| Crystal | Space group | System | Functional | Remark | Result |
|---|---|---|---|---|---|
| FePt₂Zn | P4/mmm, no. 123 | - | r2SCAN meta-GGA | - | elastic stiffness coefficient c12 111.6 GPa; elastic stiffness coefficient c13 166.4 GPa; elastic stiffness coefficient c33 266.4 GPa; elastic stiffness coefficient c44 97.08 GPa; largest single-site spin moment (m_max) 3.366 μ_B; Poisson's ratio νH in the Hill approximation 0.325 |
| UB12 | Fm-3m | (001) surface, 3.7 Å film | HSE06 hybrid DFT | doubtful: it includes the strain energy of another functional's geometry | surface formation energy 4.08 J/m^2 |
| Hg2Zn3Se5 | Imm2 | - | DFT (PBEsol) | - | formation energy from the elements -0.47 eV/atom |
| ordered Mg₀.₇₅Zn₀.₂₅O | Imm2, no. 44 | (100) face, 3.5 Å thick | HISS | doubtful: it includes the strain energy of another functional's geometry | surface formation energy 1.24 J/m^2 |
| MgCdZn₂O₄ | P-42m, no. 111 | Bi-for-Mg substitution, 1 in every 4 substituted | DFT (PBEsol) | - | substitutional energy 4.25 eV |
| La₄As₃Se | P2/c, no. 13 | neutral La vacancy (next to 4 As and 2 Se), calculated in a cell of 32 atoms | DFT-LDA | - | DOS within ~0.4 eV of EF 0.202 states/eV per atom |
| GdNi2O4 | I41/a | Co substituting for Ni, 1 in 8 | DFT (PBEsol) | - | unit-cell edge length a 5.573 angstrom; lattice constant c 9.522 angstrom; ⟨dNN⟩ (dopant site, 4-fold coordination) 1.833 angstrom; relative change in volume per atom 0.095 % |
| HgZn₃STe₃ | P3m1, no. 156 | (11-20) face, 8.5 Å thick | BEEF-vdW | doubtful: it includes the strain energy of another functional's geometry | surface formation energy 0.08 J/m^2 |
| Ti₃Sn | Pm-3n, no. 223 | neutral Ti vacancy, calculated in a cell of 32 atoms | DFT (PBEsol) | - | DOS within ~0.4 eV of EF 1.451 states/eV per atom |
| Y2PtGa8 | P4/mmm | neutral Ga vacancy (site 2 of 3), 33-atom cell | r2SCAN meta-GGA | - | DOS within ~0.4 eV of EF 0.324 states/eV per atom |
| Pd₂InF₈ | C2/m, no. 12 | neutral H at an interstitial site, calculated in a cell of 33 atoms | r2SCAN+SOC | doubtful: the average over energy may be far from the value at the Fermi level itself, and can even change the other way | DOS within ~0.4 eV of EF 0.216 states/eV per atom |
| GaAl₃BAs₅ | Imm2, no. 44 | (010) face, 7.7 Å thick | HSE06 hybrid DFT | - | computed electronic band gap 1.16 eV |
| 4Hb-TaSe2 | P63/mmc | P substituting for Se (site 1 of 2), 1 in 24 | BEEF-vdW | doubtful: it includes the strain energy of another functional's geometry | substitutional energy 0.69 eV |
| SrLa₄Ag₅ | P4/mmm, no. 123 | (110) face, 5.3 Å thick | r2SCAN meta-GGA | - | computed electronic band gap 0.00 eV |
| BaPdCuSb₂ | P4/nmm, no. 129 | neutral C at an interstitial site, 30-site supercell, all Δμ = 0 relative to the elemental phases | SevenNet-l3i5 (machine-learned potential) | - | defect formation energy 2.74 eV |
| Y₃Fe₄Ga₄ | I-43m, no. 217 | (001) face, 10.9 Å thick | DFT (PBEsol) | doubtful | surface formation energy 1.67 J/m^2 |
| V₄AuC₂S | P-6m2, no. 187 | - | DFT (PBEsol) | - | formation energy from the elements -0.66 eV/atom |
| Sr2CaNAs | Imma | P substituting for As, 1 in 8 | r2SCAN+SOC | - | substitutional energy 0.36 eV |
| ordered Hf₀.₂₅Ti₀.₇₅N | I4/mmm, no. 139 | B-for-N substitution (next to 1 Hf and 5 Ti), 1 in every 16 substituted | r2SCAN meta-GGA | - | DOS within ~0.4 eV of EF 0.388 states/eV per atom |
| Pb₄CdTe₅ | C2/m, no. 12 | (100) face, 7.7 Å thick | vdW-DF | - | electron affinity 3.92 eV |
| CaZnO₂ | Pmmn, no. 59 | - | DFT (PBEsol) | - | V/N 11.5 Å³/atom |
| Ca₂LaZn₂Ga₂ | R-3m, no. 166 | (11-20) face, 11.1 Å thick | HSE06 hybrid DFT | doubtful: the cells may differ in a second way, such as a distortion that only some of them made, so their differences needn't come from the stated change | electron work function 3.40 eV |
| MgZnIn | - | slab cut parallel to the (11-20) plane, t ≈ 9 Å, outermost In atoms replaced with Tl | HSE12+SOC | - | electron work function 4.16 eV |
| Te₂O₃F₂ | P-1, no. 2 | - | rev-vdW-DF2 | - | V/N 14.2 Å³/atom |